When an O atom (bonded to 1 In, 1 Ga and 2 Zn; to 1 Ga and 2 Zn without the defect; 3.56 Å from the defect) at an O vacancy (charge +2; the missing O was bonded to 1 In, 2 Ga and 1 Zn; nearest metals In at 2.4 Å, Ga at 2.5 Å, Zn at 2.5 Å, Ga at 2.7 Å and Ga at 3.3 Å) in amorphous InGaZnO4 of low density (5.53 g/cm³) is calculated with r2SCAN (remark: such values missed their lab check; a learned potential made the glass), the ¹⁷O NMR quadrupolar coupling parameter C_Q is 4.87 MHz and the EFG asymmetry parameter η is 0.66.